First-principles data

Within r2SCAN, La2MnO2Se2 (P-4m2) is found to have a 5d orbital population per La atom (occupied states) of 1.3, a normalized first moment of the occupied La 5d projected density of states about the VBM of -2.94 eV, a 4f orbital population per La atom (occupied states) of 0.2, a normalized first moment of the occupied La 4f projected density of states about the VBM of -2.08 eV, a 3d orbital population per Mn atom (occupied states) of 5.4 and a normalized first moment of the occupied Mn 3d projected density of states about the VBM of -2.29 eV.
Y3RuBr3 (P21/m) was studied in r2SCAN+rVV10, where its 4d orbital population per Y atom (occupied states) equals 1.8, its yttrium 4d band centre (filled states only, Fermi level at zero) equals -2.56 eV, its 4d orbital population per Ru atom (occupied states) equals 7.4, its ruthenium 4d band centre (filled states only, Fermi level at zero) equals -2.10 eV, its 4p orbital population per Br atom (occupied states) equals 5.4 and its bromine 4p band centre (filled states only, Fermi level at zero) equals -5.61 eV.
Within r2SCAN+rVV10, CsRbI2 (P4/mmm) is found to have a 5p orbital population per Cs atom (occupied states) of 6.0, a normalized first moment of the occupied Cs 5p projected density of states about the VBM of -7.45 eV, a 4p orbital population per Rb atom (occupied states) of 6.0, a normalized first moment of the occupied Rb 4p projected density of states about the VBM of -10.02 eV, a 5p orbital population per I atom (occupied states) of 5.7 and a normalized first moment of the occupied I 5p projected density of states about the VBM of -0.82 eV.
Within r2SCAN, LaNi2GaSn (P4/nmm) is found to have a 5p orbital population per Sn atom (occupied states) of 3.0 and a tin 5p band centre (filled states only, Fermi level at zero) of -2.78 eV.
Within r2SCAN, BaCaAu2In2 (P-3m1) is found to have a 5p orbital population per In atom (occupied states) of 2.7 and an indium 5p band centre (filled states only, Fermi level at zero) of -2.03 eV.
C3H11N11O3 (P-1) was studied in r2SCAN+rVV10, where its 2p orbital population per C atom (occupied states) equals 2.2, its normalized first moment of the occupied C 2p projected density of states about the VBM equals -5.81 eV, its 1s orbital population per H atom (occupied states) equals 0.5, its normalized first moment of the occupied H 1s projected density of states about the VBM equals -6.58 eV, its 2p orbital population per O atom (occupied states) equals 4.3 and its normalized first moment of the occupied O 2p projected density of states about the VBM equals -3.54 eV.
MgAlB4 (Pbam) was studied in r2SCAN, where its 3p orbital population per Al atom (occupied states) equals 1.7, its aluminum 3p band centre (filled states only, Fermi level at zero) equals -7.31 eV, its 2p orbital population per B atom (occupied states) equals 2.8 and its boron 2p band centre (filled states only, Fermi level at zero) equals -4.71 eV.
HfOsP (P-62m) was studied in r2SCAN, where its 5d orbital population per Hf atom (occupied states) equals 3.2, its hafnium 5d band centre (filled states only, Fermi level at zero) equals -3.58 eV, its 5d orbital population per Os atom (occupied states) equals 7.0, its osmium 5d band centre (filled states only, Fermi level at zero) equals -3.26 eV, its 3p orbital population per P atom (occupied states) equals 3.5 and its phosphorus 3p band centre (filled states only, Fermi level at zero) equals -5.73 eV.
Within r2SCAN, ScPt2Sn2 (P21/m) is found to have a 3d orbital population per Sc atom (occupied states) of 1.8, a scandium 3d band centre (filled states only, Fermi level at zero) of -2.77 eV, a 5d orbital population per Pt atom (occupied states) of 9.0, a platinum 5d band centre (filled states only, Fermi level at zero) of -3.86 eV, a 5s orbital population per Sn atom (occupied states) of 1.4 and a tin 5s band centre (filled states only, Fermi level at zero) of -7.87 eV.
La2Ga3Si (Fmmm) was studied in r2SCAN, where its 5d orbital population per La atom (occupied states) equals 2.1, its lanthanum 5d band centre (filled states only, Fermi level at zero) equals -1.90 eV, its 4f orbital population per La atom (occupied states) equals 0.1, its lanthanum 4f band centre (filled states only, Fermi level at zero) equals -1.75 eV, its 4s orbital population per Ga atom (occupied states) equals 1.0 and its gallium 4s band centre (filled states only, Fermi level at zero) equals -7.10 eV.
CsY(CO3)2 (C2/c) was studied in r2SCAN, where its 2p orbital population per O atom (occupied states) equals 4.8 and its normalized first moment of the occupied O 2p projected density of states about the VBM equals -3.01 eV.
MoRhIr6 (P-6m2) was studied in r2SCAN, where its 4d orbital population per Mo atom (occupied states) equals 5.1, its molybdenum 4d band centre (filled states only, Fermi level at zero) equals -3.76 eV, its 4d orbital population per Rh atom (occupied states) equals 8.1, its rhodium 4d band centre (filled states only, Fermi level at zero) equals -3.58 eV, its 5d orbital population per Ir atom (occupied states) equals 7.8 and its iridium 5d band centre (filled states only, Fermi level at zero) equals -4.04 eV.
Hf2TaFe3 (P4/mmm) was studied in r2SCAN, where its 5d orbital population per Hf atom (occupied states) equals 3.2, its hafnium 5d band centre (filled states only, Fermi level at zero) equals -2.48 eV, its 5d orbital population per Ta atom (occupied states) equals 4.0, its tantalum 5d band centre (filled states only, Fermi level at zero) equals -2.82 eV, its 3d orbital population per Fe atom (occupied states) equals 6.9 and its iron 3d band centre (filled states only, Fermi level at zero) equals -1.88 eV.
CuAl (P213) was studied in r2SCAN, where its 3d orbital population per Cu atom (occupied states) equals 9.7, its copper 3d band centre (filled states only, Fermi level at zero) equals -4.29 eV, its 3p orbital population per Al atom (occupied states) equals 2.5 and its aluminum 3p band centre (filled states only, Fermi level at zero) equals -4.54 eV.
cubic Laves phase UMn2 was studied in r2SCAN, where its 6d orbital population per U atom (occupied states) equals 3.2, its uranium 6d band centre (filled states only, Fermi level at zero) equals -2.49 eV, its 5f orbital population per U atom (occupied states) equals 3.0, its uranium 5f band centre (filled states only, Fermi level at zero) equals -0.80 eV, its 3d orbital population per Mn atom (occupied states) equals 5.7 and its manganese 3d band centre (filled states only, Fermi level at zero) equals -2.22 eV.
Cm4VO4Se4 (C2/m) was studied in r2SCAN, where its Cm 6d electron count per atom (filled states) equals 1.4, its occupied Cm 6d band center relative to the VBM equals -3.40 eV, its Cm 5f electron count per atom (filled states) equals 7.1, its occupied Cm 5f band center relative to the VBM equals -2.10 eV, its 3d orbital population per V atom (occupied states) equals 3.3 and its normalized first moment of the occupied V 3d projected density of states about the VBM equals -2.72 eV.